Calculated properties

We ran DFT-HSE06 on the Al vacancy (V_Al) in α-Al2O3 (R-3c) (charge -2, spin 1/2, about C1 symmetry, nucleus: O with 4 Al at 1.86 to 2.04 Å, 2.5 Å from the atom with the most spin) (remark: the sign means little, as η is near 1) and found that its quadrupolar coupling constant χ of oxygen-17 is -0.97 MHz and its EFG asymmetry parameter η is 0.94.
When C replacing Si next to the O vacancy (C_Si–V_O) in α-quartz SiO2 (P3221) (charge -1, spin 1/2, about C1 symmetry, nucleus: O with 1 C at 1.35 Å and 1 Si at 1.69 Å, 1.35 Å from the atom with the most spin) is calculated with r2SCAN on HSE06 geometries, the quadrupolar coupling constant χ of oxygen-17 is -9.03 MHz and the Voronoi spin population of the atom is 0.094 electrons.
When C replacing O next to the O vacancy (C_O–V_O) in monoclinic HfO2 (charge +1, spin 1/2, on the O site with 4 Hf at a mean 2.20 Å and the O site with 3 Hf at a mean 2.08 Å, about C1 symmetry, nucleus: O with 4 Hf at 2.13 to 2.31 Å, 2.65 Å from the atom with the most spin) is calculated with r2SCAN on HSE06 geometries (remark: this charge is never the stable one; the sign means little, as η is near 1), the quadrupolar coupling constant χ of oxygen-17 is -0.89 MHz.
When a vacancy of Si in HfSiO4 (I41/amd) (charge +1, spin 3/2, about Cs symmetry, nucleus: O with 1 Si at 1.63 Å and 2 Hf at 2.15 to 2.31 Å, 2.19 Å from the atom with the most spin) is calculated with PBEsol on HSE06 geometries (remark: this charge is never the stable one; a lower, rearranged state exists; the state is in doubt; the ground state is unsure; the sign means little, as η is near 1), the quadrupolar coupling constant χ of oxygen-17 is -4.16 MHz.
When a vacancy of O in monoclinic ZrO2 (P21/c) (charge +1, spin 1/2, on the O site with 3 Zr at a mean 2.09 Å, about C1 symmetry, nucleus: O with 3 Zr at 2.06 to 2.12 Å, 3.63 Å from the atom with the most spin) is calculated with r2SCAN on HSE06 geometries, the quadrupolar coupling constant χ of oxygen-17 is 0.81 MHz and the Voronoi spin population of the atom is 0.040 electrons.
We ran r2SCAN on HSE06 geometries on Sn replacing In next to the Ga vacancy (Sn_In–V_Ga) in InGaZnO4 (P2/m) (Ga and Zn ordered in rows, charge -1, spin 1/2, on the In site with 6 O at a mean 2.19 Å, about C1 symmetry, nucleus: O with 2 Ga at 1.91 Å and 1 Zn at 1.99 Å, 2.59 Å from the atom with the most spin) and found that its quadrupolar coupling constant χ of oxygen-17 is 4.46 MHz and its Voronoi spin population of the atom is 0.049 electrons.
We ran r2SCAN on HSE06 geometries on Ti on Hf's site in HfZrO4 (Pc) (polar orthorhombic phase, Hf and Zr in alternate (001) planes, charge -2, spin 1, about C1 symmetry, nucleus: O with 2 Zr at 2.09 to 2.21 Å, 1 Hf at 2.13 Å and 1 Ti at 2.26 Å, 2.26 Å from the atom with the most spin) and found that its quadrupolar coupling constant χ of oxygen-17 is -1.34 MHz and its Voronoi spin population of the atom is 0.035 electrons.
When Cu on Zn's site in wurtzite ZnO (P63mc) (charge 0, spin 1/2, about Cs symmetry, nucleus: O with 3 Zn at 1.96 to 1.98 Å and 1 Cu at 1.99 Å, 1.99 Å from the atom with the most spin, mean of 2 alike) is calculated with r2SCAN on HSE06 geometries (remark: its structure isn't quite that of the measured centre; the sign means little, as η is near 1), the quadrupolar coupling constant χ of oxygen-17 is -0.80 MHz.
We ran r2SCAN on HSE06 geometries on the Ga vacancy next to H in an interstitial position (V_Ga–H_i) in monoclinic Ga2O3 (charge -1, spin 1/2, on the Ga site with 4 O at a mean 1.84 Å, about Cs symmetry, nucleus: O with 4 Ga at 1.87 to 2.09 Å, 2.74 Å from the atom with the most spin, mean of 2 alike) and found that its quadrupolar coupling constant χ of oxygen-17 is -2.18 MHz and its Voronoi spin population of the atom is 0.031 electrons.